Calculated properties

crystal  symmetry  method  result
ClGaTe  Pnnm, orthorhombic  the study of doping limits (r²SCAN+rVV10, against HSE06's band edges)  E_pin(p-type) − E_VBM 0.33 eV; n-type doping limit below the conduction band minimum 0.49 eV; larger of the n-type and p-type doping limits 0.49 eV
KP3Zn4  R-3m, rhombohedral  the study of doping limits (r²SCAN+rVV10, against HSE06's band edges)  E_pin(p-type) − E_VBM -0.48 eV; n-type doping limit below the conduction band minimum 0.36 eV
Cu3Mg2O6Sb  C2/m, monoclinic  the study of doping limits (r²SCAN, against HSE06's band edges)  E_pin(p-type) − E_VBM -0.95 eV; n-type doping limit below the conduction band minimum 0.31 eV
rock-salt caesium hydride  -  the study of doping limits (r²SCAN, against HSE06's band edges)  E_pin(p-type) − E_VBM 1.97 eV; n-type doping limit below the conduction band minimum -0.25 eV
Mg3Te4Zn  P-43m, cubic  the study of doping limits (r²SCAN, against HSE06's band edges)  E_pin(p-type) − E_VBM 0.55 eV; n-type doping limit below the conduction band minimum 0.73 eV; lower of the two doping limits, each measured into the gap from its band edge 0.55 eV
CeO6Te2  P2_1/c, monoclinic  the study of doping limits (r²SCAN, against HSE06's band edges)  E_pin(p-type) − E_VBM 1.44 eV; n-type doping limit below the conduction band minimum -0.34 eV
As2BeCa2  Ibam, orthorhombic  the study of doping limits (r²SCAN+rVV10, against HSE06's band edges)  E_pin(p-type) − E_VBM -0.45 eV; n-type doping limit below the conduction band minimum 0.37 eV
CsScTe2  P63/mmc  the study of doping limits (r²SCAN+rVV10, against HSE06's band edges)  E_pin(p-type) − E_VBM -0.76 eV; n-type doping limit below the conduction band minimum -0.50 eV
BaHfN2  P4/nmm, tetragonal  the study of doping limits (r²SCAN+rVV10, against HSE06's band edges)  E_pin(p-type) − E_VBM 0.25 eV; n-type doping limit below the conduction band minimum -0.96 eV; larger of the n-type and p-type doping limits 0.25 eV
As4Be4CaSr  P-3m1, trigonal  the study of doping limits (r²SCAN+rVV10, against HSE06's band edges)  E_pin(p-type) − E_VBM -1.08 eV; n-type doping limit below the conduction band minimum 0.10 eV
AgBa3O6Ta  R-3c, rhombohedral  the study of doping limits (r²SCAN, against HSE06's band edges)  E_pin(p-type) − E_VBM 0.69 eV; n-type doping limit below the conduction band minimum 2.62 eV
INa5O6  C2/m, monoclinic  the study of doping limits (r²SCAN+rVV10, against HSE06's band edges)  E_pin(p-type) − E_VBM 0.71 eV